Simulation summary

| Formula | Theory | Remark | D_0 [eV] |
|---|---|---|---|
| gas-phase dissociation CoCl2(OMe2) → CoCl(OMe2) + Cl | PBE0-D3(BJ)//ωB97X-D3(BJ) | not checked against measurements | 3.87 |